Calculated properties

| crystal | symmetry | case | theory | remark | result |
|---|---|---|---|---|---|
| GdV0.25Cr0.75O3 | Pnma | random alloy | r2SCAN+U | - | alloy formation energy relative to the end members 1.7 meV per atom; interaction parameter Ω 0.044 eV per shared site; net magnetic spin moment μ_spin 0.00 Bohr magnetons per atom; mass per unit volume 7.58 g/cc; volume expansion relative to Vegard's rule -0.1 % |
| ZnxCd1−xTe (x = 0.25) | P6_3mc | random-alloy phase | r2SCAN+rVV10 | - | alloy formation energy relative to the end members 6.9 meV per atom; interaction parameter Ω 0.074 eV per shared site; mass per unit volume 5.77 g/cc; volume expansion relative to Vegard's rule -0.2 % |
| MoxRu1−xS2 (x = 0.65) | R3m | random-alloy phase | r2SCAN+rVV10 | - | alloy formation energy relative to the end members 5.4 meV per atom; interaction parameter Ω 0.071 eV per shared site; net magnetic spin moment μ_spin 0.03 Bohr magnetons per atom; mass per unit volume 4.95 g/cc; volume expansion relative to Vegard's rule 1.3 % |
| BaxSr1−xO (x = 0.892) | Fm-3m | random-alloy phase | r2SCAN | - | alloy formation energy relative to the end members 8.9 meV per atom; interaction parameter Ω 0.184 eV per shared site; mass per unit volume 5.89 g/cc; volume expansion relative to Vegard's rule 0.1 % |
| PbxHg1−xTe (x = 0.867) | Fm-3m | random-alloy phase | r2SCAN+rVV10 | - | alloy formation energy relative to the end members 15.2 meV per atom; interaction parameter Ω 0.264 eV per shared site; mass per unit volume 8.22 g/cc; volume expansion relative to Vegard's rule 1.5 % |
| SrHf0.75Ru0.25O3 | I4/mcm | random alloy | r2SCAN | The cell didn't keep the structure that is given, since the atoms of one kind of site moved 0.27 Å together, so its values are those of a distorted form | alloy formation energy relative to the end members -2.1 meV per atom; interaction parameter Ω -0.056 eV per shared site; net magnetic spin moment μ_spin 0.10 Bohr magnetons per atom; mass per unit volume 7.38 g/cc; volume expansion relative to Vegard's rule -0.1 % |
| Cu2GeSe0.733S2.267 | Imm2 | random-alloy phase | r2SCAN | - | alloy formation energy relative to the end members 4.8 meV per atom; interaction parameter Ω 0.052 eV per shared site; mass per unit volume 4.80 g/cc; volume expansion relative to Vegard's rule -0.1 % |
| (TaxV1−x)2O5 (x = 0.875) | C2/c | random-alloy phase | r2SCAN | - | alloy formation energy relative to the end members 9.3 meV per atom; interaction parameter Ω 0.297 eV per shared site; mass per unit volume 8.25 g/cc; volume expansion relative to Vegard's rule 0.2 % |
| ZrGexSi1−xO4 (x = 0.5) | I4_1/a | random-alloy phase | r2SCAN | - | alloy formation energy relative to the end members 4.3 meV per atom; interaction parameter Ω 0.102 eV per shared site; mass per unit volume 5.59 g/cc; volume expansion relative to Vegard's rule 0.1 % |
| ScAgAu3 | I4/m | random-alloy phase | r2SCAN | - | alloy formation energy relative to the end members -33.5 meV per atom; interaction parameter Ω -0.223 eV per shared site; mass per unit volume 13.94 g/cc; volume expansion relative to Vegard's rule 0.0 % |
| AgCuCdGeS4 | Pmn21 | random alloy | r2SCAN | - | alloy formation energy relative to the end members 9.7 meV per atom; interaction parameter Ω 0.155 eV per shared site; mass per unit volume 4.72 g/cc; volume expansion relative to Vegard's rule -0.2 % |
| Ba2Ta11Nb4O32 | R-3 | random-alloy phase | r2SCAN | - | alloy formation energy relative to the end members -3.6 meV per atom; interaction parameter Ω -0.060 eV per shared site; net magnetic spin moment μ_spin 0.02 Bohr magnetons per atom; mass per unit volume 8.33 g/cc; volume expansion relative to Vegard's rule 0.3 % |
| Ge(Se1−xSx)2 (x = 0.75) | I-42d | random-alloy phase | r2SCAN+rVV10 | - | alloy formation energy relative to the end members 4.6 meV per atom; interaction parameter Ω 0.037 eV per shared site; mass per unit volume 3.65 g/cc; volume expansion relative to Vegard's rule 0.4 % |
| SnxHf1−xSe2 (x = 0.741) | P-3m1 | random-alloy phase | r2SCAN+rVV10 | - | alloy formation energy relative to the end members 34.4 meV per atom; interaction parameter Ω 0.537 eV per shared site; mass per unit volume 6.16 g/cc; volume expansion relative to Vegard's rule 0.9 % |
| V5SSe3 | I4/m | random-alloy phase | r2SCAN | The cell didn't keep the structure that is given, since the atoms of one kind of site moved 0.16 Å together, so its values are those of a distorted form | alloy formation energy relative to the end members 8.8 meV per atom; interaction parameter Ω 0.105 eV per shared site; net magnetic spin moment μ_spin 0.00 Bohr magnetons per atom; mass per unit volume 5.41 g/cc; volume expansion relative to Vegard's rule 2.4 % |
| GaxFe1−xAs (x = 0.75) | F-43m | random-alloy phase | r2SCAN | - | alloy formation energy relative to the end members 22.1 meV per atom; interaction parameter Ω 0.235 eV per shared site; net magnetic spin moment μ_spin 0.00 Bohr magnetons per atom; mass per unit volume 5.20 g/cc; volume expansion relative to Vegard's rule 0.9 % |
| Ni1−xRhx (x = 0.508) | Fm-3m | random-alloy phase | r2SCAN | - | alloy formation energy relative to the end members 36.0 meV per atom; interaction parameter Ω 0.144 eV per shared site; net magnetic spin moment μ_spin 0.75 Bohr magnetons per atom; mass per unit volume 10.85 g/cc; volume expansion relative to Vegard's rule 2.8 % |
| (ScxIn1−x)2Ge2O7 (x = 0.1) | C2/m | random-alloy phase | r2SCAN | - | alloy formation energy relative to the end members 0.0 meV per atom; interaction parameter Ω 0.002 eV per shared site; mass per unit volume 5.53 g/cc; volume expansion relative to Vegard's rule -0.2 % |
| LaSc0.25Rh0.75O3 | Pnma | random alloy | r2SCAN | - | alloy formation energy relative to the end members -3.0 meV per atom; interaction parameter Ω -0.081 eV per shared site; mass per unit volume 7.20 g/cc; volume expansion relative to Vegard's rule -0.3 % |
| InGaO3 | R-3c | random-alloy phase | r2SCAN | - | alloy formation energy relative to the end members 45.4 meV per atom; interaction parameter Ω 0.454 eV per shared site; mass per unit volume 6.91 g/cc; volume expansion relative to Vegard's rule 0.4 % |
| V3Ge0.25As0.75 | Pm-3n | random-alloy phase | r2SCAN | - | alloy formation energy relative to the end members -2.8 meV per atom; interaction parameter Ω -0.060 eV per shared site; net magnetic spin moment μ_spin 0.00 Bohr magnetons per atom; mass per unit volume 7.21 g/cc; volume expansion relative to Vegard's rule 0.1 % |
| Cu3VPO8 | P-1 | random-alloy phase | r2SCAN | - | alloy formation energy relative to the end members 5.4 meV per atom; interaction parameter Ω 0.140 eV per shared site; net magnetic spin moment μ_spin 0.00 Bohr magnetons per atom; mass per unit volume 4.47 g/cc; volume expansion relative to Vegard's rule 0.0 % |
| Sr1.9Ba1.1V2O8 | R-3m | random alloy | r2SCAN | The cell didn't keep the structure that is given, since the atoms of one kind of site moved 0.17 Å together, so its values are those of a distorted form | alloy formation energy relative to the end members 8.0 meV per atom; interaction parameter Ω 0.149 eV per shared site; mass per unit volume 4.74 g/cc; volume expansion relative to Vegard's rule 0.3 % |
| YxCa1−xTiO3 (x = 0.875) | Pnma | random-alloy phase | r2SCAN+U | - | alloy formation energy relative to the end members 1.3 meV per atom; interaction parameter Ω 0.058 eV per shared site; net magnetic spin moment μ_spin 0.18 Bohr magnetons per atom; mass per unit volume 5.12 g/cc; volume expansion relative to Vegard's rule 0.1 % |
| ZnTi0.375Ge0.625O3 | R-3 | random alloy | r2SCAN | - | alloy formation energy relative to the end members 14.2 meV per atom; interaction parameter Ω 0.303 eV per shared site; mass per unit volume 5.85 g/cc; volume expansion relative to Vegard's rule 0.1 % |
| HfxTi1−xO2 (x = 0.95) | P2_1/c | random-alloy phase | r2SCAN | - | alloy formation energy relative to the end members 4.8 meV per atom; interaction parameter Ω 0.303 eV per shared site; mass per unit volume 9.86 g/cc; volume expansion relative to Vegard's rule 0.1 % |
| Ni0.75Nb2.25P | I-4 | random-alloy phase | r2SCAN | - | alloy formation energy relative to the end members 47.9 meV per atom; interaction parameter Ω 0.341 eV per shared site; mass per unit volume 7.78 g/cc; volume expansion relative to Vegard's rule 2.2 % |
| Sn0.762Cr0.238Se2 | P-3m1 | random alloy | r2SCAN+rVV10 | - | alloy formation energy relative to the end members 24.5 meV per atom; interaction parameter Ω 0.405 eV per shared site; net magnetic spin moment μ_spin 0.21 Bohr magnetons per atom; mass per unit volume 5.91 g/cc; volume expansion relative to Vegard's rule -1.4 % |
| ZnxMg1−xTiO3 (x = 0.75) | R-3 | random-alloy phase | r2SCAN | - | alloy formation energy relative to the end members -0.7 meV per atom; interaction parameter Ω -0.019 eV per shared site; mass per unit volume 4.87 g/cc; volume expansion relative to Vegard's rule 0.0 % |
| B0.969Mo0.031P | F-43m | random alloy | r2SCAN | - | alloy formation energy relative to the end members 54.6 meV per atom; interaction parameter Ω 3.605 eV per shared site; net magnetic spin moment μ_spin 0.02 Bohr magnetons per atom; mass per unit volume 3.09 g/cc; volume expansion relative to Vegard's rule 0.3 % |
| InxDy1−xTaO4 (x = 0.75) | P2/c | random-alloy phase | r2SCAN | - | alloy formation energy relative to the end members 11.4 meV per atom; interaction parameter Ω 0.366 eV per shared site; mass per unit volume 8.40 g/cc; volume expansion relative to Vegard's rule 1.0 % |
| Cd0.625V0.375S | P63mc | random alloy | r2SCAN+rVV10 | - | alloy formation energy relative to the end members 44.5 meV per atom; interaction parameter Ω 0.379 eV per shared site; net magnetic spin moment μ_spin 0.56 Bohr magnetons per atom; mass per unit volume 4.34 g/cc; volume expansion relative to Vegard's rule 0.2 % |